niobium sulfide (Nb$_{21}$S$_{8}$) (space group #87), (110) face, top layer a half layer of Nb, then Nb and S
functional: DFT (r2SCAN)
work function φ: 3.75 eV

intermetallic Pt$_{4}$Zn$_{3}$Al (space group #139), (101) face, top layer Pt, then Al
functional: DFT (r2SCAN)
work function φ: 4.98 eV

Tm2Cu2In (space group P4/mbm), (110) surface, ending in Cu over Tm2Cu2
functional: DFT (r2SCAN)
work function φ: 4.22 eV

β-W-type Nb$_{3}$In, (110) face, top layer a half layer of Nb, then Nb and Nb
functional: DFT (r2SCAN)
work function φ: 3.74 eV

ThMg2 (space group Fd-3m), (110) surface, ending in Mg over ThMg
functional: DFT (r2SCAN)
work function φ: 3.60 eV

gallium titanium nitride (GaTi$_{8}$N$_{4}$) (space group #87), (110) face, top layer Ga, then Ti
functional: DFT (r2SCAN)
work function φ: 3.99 eV

YAgSn (space group P63mc), (0001) surface, ending in Y over Sn
functional: DFT (r2SCAN)
work function φ: 3.10 eV

intermetallic Sr$_{2}$Ag$_{3}$Au (space group #8), (001) face, top layer SrAg, then Ag
functional: DFT (r2SCAN)
work function φ: 2.73 eV

L21 Ru$_{2}$CrSn, (111) face, top layer a half layer of Ru, then Sn
functional: DFT (r2SCAN)
work function φ: 4.25 eV

Y6Ni20P13 (space group P-6), (10-10) surface, ending in Ni over NiP
functional: DFT (r2SCAN)
work function φ: 4.14 eV

Ag2NiRhF8 (space group P2/m), (001) surface, ending in half a plane of Ag over 2 F
functional: DFT (r2SCAN)
work function φ: 6.25 eV

SrAg (space group Pnma), (100) surface, ending in Sr over Ag
functional: DFT (r2SCAN)
work function φ: 2.34 eV

Y$_{3}$SiS$_{2}$ (space group #71), (011) face, top layer S, then Y and S
functional: DFT (r2SCAN)
work function φ: 3.96 eV

ZnVSF$_{5}$ (space group #2), (100) face, top layer a half layer of F, then S
functional: DFT (r2SCAN)
work function φ: 5.07 eV

intermetallic SrMgPd (space group #62), (101) face, top layer SrPd, then Sr
functional: DFT (r2SCAN)
work function φ: 2.62 eV

yttrium iridium germanide (Y$_{3}$Ir$_{2}$Ge$_{3}$) (space group #63), (001) face, top layer YGe, then Y
functional: DFT (r2SCAN)
work function φ: 3.43 eV

calcium palladium phosphide (CaPd$_{3}$P) (space group #41), (111) face, top layer P, then Pd
functional: DFT (r2SCAN)
work function φ: 4.46 eV

intermetallic VGa (space group #123), (101) face, top layer VGa, then VGa
functional: DFT (r2SCAN)
work function φ: 4.57 eV

intermetallic BaIrIn$_{4}$ (space group #51), (100) face, top layer In, then In and BaIrIn
functional: DFT (r2SCAN)
work function φ: 4.15 eV

Zr3Au2Al (space group Fd-3m), (100) surface, ending in 4 Zr over Zr
functional: DFT (r2SCAN)
work function φ: 3.42 eV

lanthanum manganese silicide (LaMnSi$_{2}$) (space group #63), (010) face, top layer La, then Si
functional: DFT (r2SCAN)
work function φ: 2.29 eV

intermetallic Nb$_{6}$RuPd (space group #200), (100) face, top layer a half layer of Nb, then Nb$_{2}$Pd
functional: DFT (r2SCAN)
work function φ: 4.06 eV

Mo$_{5}$B$_{2}$P (space group #140), (001) face, top layer 2 Mo, then MoB$_{2}$
functional: DFT (r2SCAN)
work function φ: 4.04 eV

zinc nickel oxide (ZnNi$_{4}$O$_{8}$) (space group #166), (01$\bar{1}$2) face, top layer 2 O, then ZnNi$_{2}$
functional: DFT (r2SCAN)
work function φ: 5.97 eV

C15 LuRh$_{2}$, (100) face, top layer a half layer of Rh, then Lu
functional: DFT (r2SCAN)
work function φ: 3.91 eV

lanthanum nickel carbide (La$_{2}$Ni$_{5}$C$_{3}$) (space group #127), (110) face, top layer a half layer of Ni, then La
functional: DFT (r2SCAN)
work function φ: 3.64 eV

Sc2Cr4Al3C3 (space group C2/c), (110) surface, ending in C over Sc
functional: DFT (r2SCAN)
work function φ: 3.86 eV

intermetallic BaBi$_{2}$ (space group #11), (001) face, top layer a half layer of Ba, then Bi
functional: r²SCAN+rVV10
work function φ: 2.36 eV

NbO2 (space group P21/c), (100) surface, ending in O over Nb
functional: DFT (r2SCAN)
work function φ: 4.64 eV

intermetallic ScRhAu$_{2}$ (space group #123), (001) face, top layer ScRh, then 2 Au
functional: DFT (r2SCAN)
work function φ: 4.09 eV

lanthanum platinum germanide (LaPt$_{2}$Ge$_{2}$) (space group #14), (100) face, top layer Ge, then 2 Pt
functional: DFT (r2SCAN)
work function φ: 4.84 eV

intermetallic Sc$_{3}$Ni$_{2}$RhSn$_{3}$ (space group #189), (11$\bar{2}$1) face, top layer 2 Ni, then 2 Sc
functional: DFT (r2SCAN)
work function φ: 3.84 eV